Computed values

We ran DFT-r2SCAN on hexagonal GdIr3BeB (P6_3/mmc) and found that its density is 15.19 g/cc, its energy relative to competing phases is 15 meV per atom, its atomization energy per atom is 6.63 eV atom⁻¹ and its density of states at the Fermi energy is 0.27 per eV per atom.
We ran r²SCAN+U on monoclinic VH2P3O10 (P2_1/c) and found that its density is 2.72 g/cc and its energy relative to competing phases is -4 meV per atom.
When orthorhombic La3Pd4Zn4 (Immm) is calculated with DFT-r2SCAN, the density is 8.15 g/cc, the energy relative to competing phases is -11 meV per atom, the atomization energy per atom is 3.82 eV atom⁻¹ and the density of states at the Fermi energy is 0.49 per eV per atom.
When monoclinic InSiI5 (C2/c) is calculated with r²SCAN+rVV10, the density is 4.07 g/cc, the energy relative to competing phases is 63 meV per atom and the atomization energy per atom is 2.54 eV atom⁻¹.
When orthorhombic Cu2SiS3 (Imm2) is calculated with DFT-r2SCAN, the density is 3.99 g/cc, the energy relative to competing phases is 17 meV per atom and the atomization energy per atom is 4.09 eV atom⁻¹. Measurements on Cu2SiS3 (tetragonal) find a density of 3.63 g/cm³ (300 K, low-temperature allotrope).
When monoclinic NaMn3AsTe2 (P2_1/m) is calculated with DFT-r2SCAN, the density is 4.46 g/cc and the atomization energy per atom is 3.25 eV atom⁻¹.
When GdCo5 (P6/mmm) is calculated with DFT-PBE, the density is 8.99 g/cc, the energy relative to competing phases is 17 meV per atom, the atomization energy per atom is 4.90 eV atom⁻¹ and the density of states at the Fermi energy is 1.55 per eV per atom. Experiment gives it a density of 8.828 g/cm³ (CaCu5 type, X-ray density).
When tetragonal TlAlS2 (I4/mcm) is calculated with r²SCAN+rVV10, the density is 5.28 g/cc, the energy relative to competing phases is 30 meV per atom and the atomization energy per atom is 4.08 eV atom⁻¹.
We ran r²SCAN+rVV10 on trigonal IrTeBr (P-3m1) and found that its density is 8.81 g/cc and its atomization energy per atom is 4.17 eV atom⁻¹.
When tetragonal MnAuGe (P4/nmm) is calculated with DFT-r2SCAN, the density is 10.19 g/cc, the atomization energy per atom is 3.53 eV atom⁻¹ and the density of states at the Fermi energy is 0.284 per eV per atom.
When CoPtF6 (R-3) is calculated with DFT-PBE, the density is 5.79 g/cc, the energy relative to competing phases is -65 meV per atom and the atomization energy per atom is 3.72 eV atom⁻¹. When CoPtF6 (R-3) is measured, the density is 6.09 g/cm³ (LiSbF6 type, powder).
When monoclinic LiCoAlO4 (C2/c) is calculated with r²SCAN+U, the density is 4.12 g/cc and the energy relative to competing phases is 37 meV per atom.